First-principles data

compound & symmetry & system & method & remark & result \\
\hline
Mo native oxide, modeled as a-MoO3 with 4.1 OH/nm² & - & reaction Hf(NO3)4 → Hf(NO3)3* + NO3*, 1.46 nm² cell & r²SCAN+rVV10 & an unconfirmed saddle; one patch of a glass that a learned potential made & lower bound on the imaginary frequency of the transition state 59 cm⁻¹ \\
Ni-Al compound NiAl & Pm-3m & substrate-free layer, 0.72 nm thick, parallel to the (100) plane, 5 atomic layers, both faces Al-terminated, with 6.1 N atoms/nm² adsorbed in an ordered layer on the top face, 300 K, current along [010] & RPBE on rescaled r²SCAN geometries & not checked against measurements & ballistic conductance normalised to width 8.02 G₀/nm; ballistic conductance per unit cross-sectional area 0.852 ×10¹⁵ S/m²; ballistic conductance per unit area relative to bulk 0.883; conductivity ratio σ/σ_bulk assuming equal, constant relaxation times 0.683 \\
amorphous indium-gallium oxide (1:2 In:Ga) & - & Ga atom (bonded to 4 O; to 5 O without the defect; 3.67 Å from the defect) at an O vacancy holding two H (charge +2; as one H on metal and a hydroxyl; the missing O was bonded to 4 Ga; nearest metals Ga at 1.8 Å, Ga at 2.0 Å, Ga at 2.2 Å, Ga at 2.2 Å and Ga at 3.3 Å) & HSE06 on r²SCAN geometries & such values missed their lab check; a learned potential made the glass & C_Q (e²qQ/h) of ⁷¹Ga -11.8 MHz \\
H atom elimination upon electron attachment to isolated BH2(OH2) yielding BH(OH2)⁻ as fragments held weakly together & - & - & B2GP-PLYP-D3(BJ)//ωB97X-D3(BJ) & not checked against measurements; the neutral has a lower form & thermochemical threshold at 0 K 0.04 eV \\